Calculated properties

| Compound | Symmetry | System | Method | Calculated direct gap E_g,dir [eV] |
|---|---|---|---|---|
| TiAs₂S₆ | R3 | (0001) plane strained biaxially by +1.5%, remaining dimensions unchanged | r2SCANh+SOC | 2.269 |
| Mg2Pb2S3Se | R3m | - | r2SCAN | 1.538 |